{"formula": "the reactant complex of the gas-phase ligand exchange WH3(O)Cl + BH3 → WH4(O) + BH2Cl", "case": "singlet", "xc": "ωB97X-V", "W-Cl distance (bond that the reaction breaks) [Å]": 2.32, "W-Cl Mayer bond order (bond that the reaction breaks)": 1.05, "B-H distance (bond that the reaction breaks) [Å]": 1.26, "B-H Mayer bond order (bond that the reaction breaks)": 0.72, "W-H distance (bond that the reaction forms) [Å]": 2.08, "W-H Mayer bond order (bond that the reaction forms)": 0.22}
{"formula": "the product complex of the gas-phase ligand exchange WH2Cl4 + AlH3 → WH3Cl3 + AlH2Cl", "case": "singlet", "xc": "ωB97X-D3(BJ)", "W-Cl distance (bond that the reaction breaks) [Å]": 4.20, "W-Cl Mayer bond order (bond that the reaction breaks)": 0.00, "Al-H distance (bond that the reaction breaks) [Å]": 3.58, "Al-H Mayer bond order (bond that the reaction breaks)": 0.00, "W-H distance (bond that the reaction forms) [Å]": 1.68, "W-H Mayer bond order (bond that the reaction forms)": 0.86}